Simulation summary

compound, space group, system, functional, remark, result, observed
wurtzite CdSe, P63mc, -, HSE06, -, computed band gap 1.31 eV, "band gap = 1.74 eV (α, 298 K)"
GaAl5N6, "R32, #155", -, PBE, -, hole mass (harmonic mean over directions) 0.504 m_e, -
Sn6S3Se2Te, "P2/m, #10", -, PET-OMat-S (machine-learned potential), -, bulk modulus 49 GPa, -
titanium orthosilicate, "P2, #3", uniaxially strained by -2.4% along [010], PBEsol, -, volume 16.2 Å³/atom, -
Ga2NP, "P3m1, #156", in the unit cell of Al2NP, r2SCAN, -, density of states within about 0.2 eV of the Fermi level 0.053 states/eV per atom, -
ZrN, P63/mmc, -1% biaxial strain in the (0001) plane, PBE, -, lattice constant a 3.162 Å; lattice constant c 5.521 Å; density 7.311 g/cm³; mean distance to the nearest neighbour 2.289 Å; shortest distance from N to its first shell of neighbours 2.289 Å; longest distance from N to its first shell of neighbours 2.289 Å, "unstrained ZrN (cubic, Fm-3m): density = 7.32 g/cm³ (293 K)"
LaAgLi, "P-6m2, #187", -, PET-OMat-S (machine-learned potential), -, bulk modulus 37 GPa, -
CuTaO3, R-3c, -, MACE-MPA-0 (machine-learned potential), -, bulk modulus 205 GPa, -
SrAuAs, P63/mmc, -3% biaxial strain in the (10-10) plane, r2SCAN, "doubtful: the k-mesh, or the interpolation on it, may be too coarse; without LO-TO splitting", top optical phonon 173 cm-1, -
Hf2Ta3C5, "R-3m, #166", uniaxially strained by +1% along [1-100], PBEsol, -, volume 11.5 Å³/atom, -
magnesium dioxide, "Fm-3m, #225", -, revTPSS, doubtful: it includes the strain energy of another functional's geometry, energy relative to the Pa-3 structure 693.5 meV/atom, -
MoCrO6, "Amm2, #38", (001)-plane biaxial strain: -1.5%, r2SCAN, -, longest distance from Cr to its first shell of neighbours 1.761 Å; strain normal to the (001) plane 2.248 %, -
Ag7MnAs4, "P-42m, #111", 1 GPa, PBE, -, density of states within about 0.4 eV of the Fermi level 0.334 states/eV per atom; spin polarisation near the Fermi level 23.12 %; largest spin moment on one atom 3.083 μB, -
Fe5Co4Pt2Ni3, "P4mm, #99", uniaxially strained by +3% along [001], PBE, -, volume 12.1 Å³/atom, -
MgCdTe2, "I-42d, #122", -, SevenNet-l3i5+D3(BJ) (machine-learned potential), -, shear modulus (Hill average) 10.95 GPa; Young's modulus (Hill average) 30.02 GPa; elastic constant C11 47.05 GPa; elastic constant C12 35.01 GPa; elastic constant C13 34.84 GPa; elastic constant C33 46.60 GPa, -
In2PAs, "P-4m2, #115", (001)-plane biaxial strain: -3%, PBE, -, "energy relative to the unstrained cell 13.27 meV/atom; mean in-plane stress, positive in tension -2.527 GPa", -
PtIrSi2, "P21/m, #11", -, PBE, -, energy of formation -0.74 eV/atom, -
GaAl3O6, "R3, #146", uniaxially strained by +4.5% along [0001], PBEsol, -, "energy relative to the unstrained cell 20.37 meV/atom; uniaxial stress, positive in tension 16.79 GPa", -
Sn6Ge2SSe5Te2, "Pm, #6", -, PBEsol, -, computed band gap 0.45 eV, -
FeB-type HfSi, Pnma, +1.5% biaxial strain in the (001) plane, PBEsol, -, longest distance from Si to its first shell of neighbours 2.887 Å; strain normal to the (001) plane -0.783 %, -
zirconium titanate, "Cmmm, #65", +4.5% shear deformation between [100] and [010], rigid-ion Morse (force field), -, energy relative to the unstrained cell 4.850 meV/atom; shear stress 2.968 GPa, -
CdMgCl4, -, "2D sheet, strained +3.2% along both in-plane axes", PBE+D3(BJ), -, ionization energy 8.01 eV, -
TaWTe4, -, "2D sheet, strained -1.5% along both in-plane axes", r2SCAN, -, density of states within about 0.2 eV of the Fermi level 0.571 states/eV per atom, -
PbSiGe2, R3m, -, PBEsol, -, volume 26.0 Å³/atom, -